DFT results

crystal	system	method	imaginary vibrational frequency of F in the fixed host (lowest of three modes) [cm⁻¹]	middle of three vibrational eigenfrequencies with only the F atom free to move [1/cm]	F vibrational frequency (highest of three modes, frozen lattice) [1/cm]
atomic F on the Ni-terminated δ-Ni2Si(100) surface	axes b < a < c, the most weakly bound atom of an adsorbed layer of 5.7 F atoms/nm² (3 per cell), with the others left on the surface, most stable site	rev-vdW-DF2	38	117	575